Simulation summary

| Compound | Symmetry | System | Method | Remark | Result |
|---|---|---|---|---|---|
| orthorhombic ordered WS1.5Te0.5 | Imm2, No. 44 | [100] axis strained uniaxially by -0.5% | PBE+D3(BJ) | - | average electron effective mass 0.44 m_0 |
| Nb2Co3Ag | R-3m | - | LDA | doubtful | average volume per atom 13.1 A^3/atom |
| trigonal Al4TeSe2S | P3, No. 143 | - | PBE+D3(BJ) | - | average volume per atom 25.2 A^3/atom |
| cubic VTiO3 | Pm-3m, No. 221 | pressurized to 4 GPa | LDA | - | density of states within about 0.2 eV of the Fermi energy 0.770 states/eV per atom; spin polarization P close to the Fermi level 97.88 %; largest on-site spin moment 3.075 μ_B |